DFT results

crystal, case, theory, remark, isotropic ⁶⁹Ga hyperfine interaction A_iso [MHz], smallest-magnitude principal component of the ⁶⁹Ga HFC tensor [MHz], principal value of A(⁶⁹Ga) with the second-largest magnitude [MHz], ⁶⁹Ga HFC tensor principal value of greatest magnitude [MHz]
amorphous Ga₂O₃, "Ga atom (neighbours O at 1.84, 1.87, 1.90, 2.00 and 2.10 Å; nearest metal Ga at 2.91 Å; 1.99 Å from the defect) at an O vacancy (charge +1; the missing O was bonded to 3 Ga; nearest metals Ga at 1.7 Å, Ga at 2.0 Å, Ga at 2.3 Å, Ga at 3.1 Å and Ga at 3.2 Å)", HSE06 on r2SCAN geometries, not checked against measurements; a learned potential made the glass; this method's Ga and In couplings were 30 to 70% too small in two measured radicals; the isotropic part lacks core polarization; this form is never the stable one in HSE06, 74.0, 64.0, 65.0, 94.0
amorphous Ga-Zn oxide (Ga:Zn = 1:1), "Ga atom (neighbours O at 1.83, 1.83, 1.86 and 1.87 Å; nearest metal Zn at 3.12 Å; 4.72 Å from the defect) at an O vacancy (charge +1; the missing O was bonded to 2 Ga and 2 Zn; nearest metals Ga at 1.9 Å, Zn at 1.9 Å, Zn at 2.5 Å, Zn at 3.0 Å and Ga at 3.1 Å)", LAK on r2SCAN geometries, not checked against measurements; a learned potential made the glass; the isotropic part lacks core polarization; this form is never the stable one in HSE06, 128, 123, 123, 137
amorphous ternary oxide containing gallium and zinc in a mole ratio of 5 to 1, "Ga atom (neighbours O at 1.87, 1.89, 1.89 and 1.96 Å; H at 1.74 Å; nearest metal Ga at 2.87 Å; 1.74 Å from the defect) at an O vacancy holding one H (charge 0; as H on metal; the missing O was bonded to 3 Ga; nearest metals Ga at 1.6 Å, Ga at 1.8 Å, Ga at 2.3 Å, Ga at 3.4 Å and Ga at 3.5 Å)", LAK on r2SCAN geometries, not checked against measurements; a learned potential made the glass; the isotropic part lacks core polarization; this form is never the stable one in HSE06, 184, 173, 174, 204
amorphous ternary oxide containing indium and gallium in a mole ratio of 1 to 2, "Ga atom (neighbours O at 1.83, 1.91, 1.99, 2.02 and 2.11 Å; nearest metal Ga at 2.98 Å; 2.09 Å from the defect) at an O vacancy (charge +1; the missing O was bonded to 1 In and 3 Ga; nearest metals In at 2.0 Å, Ga at 2.1 Å, Ga at 2.2 Å, Ga at 2.4 Å and Ga at 3.1 Å)", HSE06 on r2SCAN geometries, not checked against measurements; a learned potential made the glass; this method's Ga and In couplings were 30 to 70% too small in two measured radicals; the isotropic part lacks core polarization; this form is never the stable one in HSE06, 188, 180, 180, 203
amorphous In-Ga oxide (In:Ga = 1:5), "Ga atom (neighbours O at 1.85, 1.85, 1.89 and 2.19 Å; H at 1.69 Å; nearest metal Ga at 2.96 Å; 1.69 Å from the defect) at an O vacancy holding one H (charge 0; as H on metal; the missing O was bonded to 3 Ga; nearest metals Ga at 1.9 Å, Ga at 1.9 Å, Ga at 2.0 Å, Ga at 3.1 Å and Ga at 3.6 Å)", DFT-r2SCAN, not checked against measurements; a learned potential made the glass; this method's Ga and In couplings were 30 to 70% too small in two measured radicals; the isotropic part lacks core polarization; this form is never the stable one in HSE06, 155, 147, 147, 171
amorphous 1:4:1 indium-gallium-zinc oxide, "Ga atom (neighbours O at 1.87, 1.89 and 1.90 Å; nearest metal Ga at 3.06 Å; 1.75 Å from the defect) with the most spin in its sphere at an O vacancy (charge +1; the missing O was bonded to 1 In and 2 Ga; nearest metals Ga at 1.8 Å, Ga at 2.0 Å, In at 3.1 Å, Ga at 3.2 Å and Zn at 3.3 Å)", LAK on r2SCAN geometries, not checked against measurements; a learned potential made the glass; the isotropic part lacks core polarization; this form is never the stable one in HSE06, 2833, 2759, 2760, 2981
amorphous 1:3:6 indium-gallium-zinc oxide, "Ga atom (neighbours O at 1.85, 1.88 and 1.90 Å; nearest metal In at 3.06 Å; 2.57 Å from the defect) with the most spin in its sphere at an O vacancy holding one H (charge 0; as H on metal; the missing O was bonded to 2 In, 1 Ga and 1 Zn; nearest metals In at 1.9 Å, Zn at 2.0 Å, Ga at 2.6 Å, In at 2.6 Å and Zn at 3.0 Å)", LAK on r2SCAN geometries, not checked against measurements; a learned potential made the glass; the isotropic part lacks core polarization; this form is never the stable one in HSE06, 2738, 2658, 2661, 2895
amorphous ternary oxide containing indium and gallium in a mole ratio of 1 to 1, "Ga atom (neighbours O at 1.81, 1.83 and 1.83 Å; nearest metal Ga at 2.73 Å; 1.77 Å from the defect) at an O vacancy (charge +1; the missing O was bonded to 1 In and 2 Ga; nearest metals Ga at 1.7 Å, Ga at 1.8 Å, In at 2.5 Å, In at 3.5 Å and In at 3.8 Å)", LAK on r2SCAN geometries, not checked against measurements; a learned potential made the glass; the isotropic part lacks core polarization; this form is never the stable one in HSE06, 508, 453, 457, 613
amorphous 1:3:2 indium-gallium-zinc oxide, "Ga atom (neighbours O at 1.82, 1.85 and 1.86 Å; nearest metal Zn at 2.97 Å; 2.07 Å from the defect) with the most spin in its sphere at an O vacancy holding two H (charge +1; as one H on metal and a hydroxyl; the missing O was bonded to 2 Ga and 2 Zn; nearest metals Zn at 1.7 Å, Ga at 1.9 Å, Ga at 2.3 Å, Zn at 2.5 Å and Ga at 3.4 Å)", HSE06 on r2SCAN geometries, not checked against measurements; a learned potential made the glass; it may ionize in a larger cell; this method's Ga and In couplings were 30 to 70% too small in two measured radicals; the isotropic part lacks core polarization; this form is never the stable one in HSE06, 1311, 1251, 1252, 1428
amorphous 1:1:2 indium-gallium-zinc oxide, "Ga atom (neighbours O at 1.82, 1.85, 1.85 and 1.86 Å; nearest metal Ga at 3.06 Å; 2.46 Å from the defect) at interstitial H (charge 0; as H on metal; nearest metals Zn at 1.7 Å, Ga at 2.0 Å, Zn at 2.3 Å, Ga at 2.5 Å and Ga at 3.4 Å)", DFT-r2SCAN, a learned potential made the glass; the structure isn't a minimum in HSE06; this method's Ga and In couplings were 30 to 70% too small in two measured radicals; the isotropic part lacks core polarization; this form is never the stable one in HSE06, -32.4, -32.1, -32.1, -32.9
amorphous ternary oxide containing indium and gallium in a mole ratio of 2 to 1, "Ga atom (neighbours O at 1.82, 1.84, 1.84 and 1.88 Å; nearest metal In at 3.05 Å; 4.82 Å from the defect) at an O vacancy (charge +1; the missing O was bonded to 2 In and 2 Ga; nearest metals Ga at 1.8 Å, Ga at 1.9 Å, In at 2.6 Å, In at 2.9 Å and Ga at 3.4 Å)", HSE06 on r2SCAN geometries, not checked against measurements; a learned potential made the glass; this method's Ga and In couplings were 30 to 70% too small in two measured radicals; the isotropic part lacks core polarization; this form is never the stable one in HSE06, 79.1, 75.3, 75.8, 86.1
amorphous InGaZnO₄ quenched at 270 K/ps, "Ga atom (neighbours O at 1.82, 1.85, 1.86 and 1.91 Å; nearest metal In at 3.04 Å; 2.4 Å from the defect) at interstitial H (charge 0; as H on metal; nearest metals Zn at 1.7 Å, Ga at 2.4 Å, Zn at 2.5 Å, Ga at 2.8 Å and In at 3.0 Å)", HSE06 on r2SCAN geometries, a learned potential made the glass; the structure isn't a minimum in HSE06; this method's Ga and In couplings were 30 to 70% too small in two measured radicals; the isotropic part lacks core polarization; this form is never the stable one in HSE06, -50.4, -48.2, -51.1, -51.9
amorphous ternary oxide containing gallium and zinc in a mole ratio of 2 to 1, "Ga atom (neighbours O at 1.85, 1.88, 1.89 and 1.96 Å; H at 1.88 and 2.13 Å; nearest metal Ga at 2.98 Å; 1.88 Å from the defect) at an O vacancy holding two H (charge +1; as two H on metals; the missing O was bonded to 2 Ga and 1 Zn; nearest metals Zn at 1.8 Å, Ga at 1.9 Å, Ga at 2.2 Å, Ga at 3.0 Å and Ga at 3.3 Å)", HSE06 on r2SCAN geometries, a learned potential made the glass; the structure isn't a minimum in HSE06; this method's Ga and In couplings were 30 to 70% too small in two measured radicals; the isotropic part lacks core polarization; this form is never the stable one in HSE06, -62.2, -45.2, -70.3, -71.0
amorphous 1:2:1 indium-gallium-zinc oxide, "Ga atom (neighbours O at 1.81, 1.84, 1.86 and 1.89 Å; nearest metal Ga at 3.01 Å; 3.99 Å from the defect) at an O vacancy (charge +1; the missing O was bonded to 3 Ga; nearest metals Ga at 1.7 Å, Ga at 1.9 Å, Ga at 2.6 Å, Ga at 3.4 Å and Zn at 3.4 Å)", HSE06 on r2SCAN geometries, not checked against measurements; a learned potential made the glass; this method's Ga and In couplings were 30 to 70% too small in two measured radicals; the isotropic part lacks core polarization; this form is never the stable one in HSE06, -14.5, -13.8, -14.5, -15.0
amorphous In-Ga-Zn oxide (In:Ga:Zn = 2:3:1), "Ga atom (neighbours O at 1.86, 1.91, 1.93 and 2.16 Å; nearest metal Ga at 2.96 Å; 1.78 Å from the defect) with the most spin in its sphere at an O vacancy (charge +1; the missing O was bonded to 1 In, 2 Ga and 1 Zn; nearest metals Ga at 1.8 Å, Ga at 2.3 Å, In at 2.3 Å, Zn at 2.8 Å and Ga at 3.4 Å)", HSE06 on r2SCAN geometries, not checked against measurements; a learned potential made the glass; this method's Ga and In couplings were 30 to 70% too small in two measured radicals; the isotropic part lacks core polarization; this form is never the stable one in HSE06, 1603, 1541, 1542, 1726
amorphous 2:1:2 indium-gallium-zinc oxide, "Ga atom (neighbours O at 1.85, 1.85, 1.86 and 1.92 Å; nearest metal Zn at 3.03 Å; 2.94 Å from the defect) at interstitial H (charge 0; as H on metal; nearest metals Zn at 1.7 Å, Zn at 2.8 Å, Ga at 2.9 Å, In at 3.2 Å and In at 3.3 Å)", DFT-r2SCAN, a learned potential made the glass; the structure isn't a minimum in HSE06; this method's Ga and In couplings were 30 to 70% too small in two measured radicals; the isotropic part lacks core polarization; this form is never the stable one in HSE06, -16.3, -15.4, -16.4, -16.9
amorphous 3:2:1 indium-gallium-zinc oxide, "Ga atom (neighbours O at 1.84, 1.86, 1.88 and 1.91 Å; H at 1.91 Å; nearest metal Zn at 2.87 Å; 1.91 Å from the defect) at interstitial H (charge 0; as H on metal; nearest metals Ga at 1.9 Å, In at 2.4 Å, In at 2.5 Å, In at 2.6 Å and Ga at 2.9 Å)", LAK on r2SCAN geometries, a learned potential made the glass; the isotropic part lacks core polarization; this form is never the stable one in HSE06, -211, -193, -218, -221